Computed values

r2SCAN molecular dynamics predicts that the recoil ejection of Ti from the surface of initially adsorbate-free TiN(100) slab with O added at an areal density of 11.2 nm⁻² (Ti kicked along the outward surface normal with 23.52 eV, bonded by 1 Ti-N and 4 Ti-O bonds, 0.42 Å beneath the topmost atom, 0.71 nm² supercell, T = 0 K, single trajectory) has a Ti restoring force (t = 53.42 fs) of 1.60 eV/Å, a Ti restoring force (t = 66.7 fs) of 1.61 eV/Å, a Ti restoring force (t = 81.44 fs) of 0.93 eV/Å, a Ti restoring force (t = 94.71 fs) of 0.61 eV/Å and a Ti restoring force (t = 111.42 fs) of 0.48 eV/Å.